Computed values

[r2SCAN] PuSe2 [P4/nmm]: resistivity times mean free path along worst axis = 530 ×10⁻¹⁶ Ω m², spin polarisation of current = -45 %